Simulation summary

- Mg$_{2}$ZnS$_{3}$ (space group Cc), vacancy on the Mg sublattice, 4a site, fractional coordinates 0, 0.08, 0, growth limit where the defect forms most readily: r²SCAN with HSE06 band edges (remark: further charges may be stable) ΔH$_{f}$ (E$_{F}$ = E$_{VBM}$ + E$_{g}$/2) 1.81 eV
- CaAcAgTe$_{3}$ (space group P2$_{1}$/m), vacancy on the Te sublattice, 2e site at (0.75, 0.25, 0.99), most favorable growth conditions for the defect: r²SCAN+rVV10 with HSE06 band edges (remark: further charges may be stable) ΔH$_{f}$ (E$_{F}$ = E$_{VBM}$ + E$_{g}$/2) 2.30 eV